1. InCoIrLu (F-43m): SevenNet-l3i5 (machine-learned potential) bulk modulus K 139 GPa
2. InPd6Ta (P4/mmm): optB88-vdW DOS near E_F (about ±0.2 eV) 0.149 states/eV per atom